Calculated properties

[RPBE] monoclinic Ca2Pt9Ge3(100) slab [C2/c, monoclinic] (remark: on (100), next to Ca, Ge and Pt): RPBE energy of O2 fragments coadsorbed on neighboring sites = -2.95 eV